tetragonal ULaO2Cl2 [#99], at 300 K / r²SCAN+U / cubic forces at classical thermal displacements percent of harmonic 14 / four phonon percent of heat carrying phonons scattering 8 / tunnelling percent of conductivity 5
BaMgSbF [P4/nmm], at 300 K / r²SCAN+rVV10 / cubic forces at classical thermal displacements percent of harmonic 20 / four phonon percent of heat carrying phonons scattering 7 / tunnelling percent of conductivity 2
orthorhombic SnIn2O5 [#63], at 300 K / DFT-r2SCAN / cubic forces at classical thermal displacements percent of harmonic 15 / four phonon percent of heat carrying phonons scattering 10 / tunnelling percent of conductivity 5
spinel Ga2MgO4, at 600 K / DFT-r2SCAN / cubic forces at classical thermal displacements percent of harmonic 20 / four phonon percent of heat carrying phonons scattering 6 / tunnelling percent of conductivity 9
triclinic Ge2O3F2 [#2], at 600 K / DFT-r2SCAN / cubic forces at classical thermal displacements percent of harmonic 17 / four phonon percent of heat carrying phonons scattering 13 / tunnelling percent of conductivity 17
rhombohedral CuGeAsS [#160], at 600 K / DFT-r2SCAN / cubic forces at classical thermal displacements percent of harmonic 25 / four phonon percent of heat carrying phonons scattering 24 / tunnelling percent of conductivity 2
monoclinic MgNa4Ge2Se6 [#5], at 300 K / DFT-r2SCAN / cubic forces at classical thermal displacements percent of harmonic 21 / four phonon percent of heat carrying phonons scattering 10 / tunnelling percent of conductivity 21
Sr3LaMnCrO8 [Amm2], at 600 K / r²SCAN+U / cubic forces at classical thermal displacements percent of harmonic 19 / four phonon percent of heat carrying phonons scattering 14 / tunnelling percent of conductivity 18
trigonal Sr3P6O6N8 [#147], at 300 K / DFT-r2SCAN / cubic forces at classical thermal displacements percent of harmonic 12 / four phonon percent of heat carrying phonons scattering 7 / tunnelling percent of conductivity 10
rhombohedral ScYBa3S6 [#167], at 300 K / r²SCAN+rVV10 / cubic forces at classical thermal displacements percent of harmonic 16 / four phonon percent of heat carrying phonons scattering 4 / tunnelling percent of conductivity 10
WMoSe4 [P-3m1], at 600 K / r²SCAN+rVV10 / cubic forces at classical thermal displacements percent of harmonic 18 / four phonon percent of heat carrying phonons scattering 4 / tunnelling percent of conductivity 0.00
GaAlN2 [I-42d], at 600 K / DFT-r2SCAN / cubic forces at classical thermal displacements percent of harmonic 18 / four phonon percent of heat carrying phonons scattering 4 / tunnelling percent of conductivity 1